DFT results

GGA-PBEsol predicts that HfVO4 (space group #14) has a volume of 11.0 Å³/atom.
PET-OMat-S (machine-learned potential) predicts that Al6P5As (space group P3m1) has a bulk modulus of 79 GPa.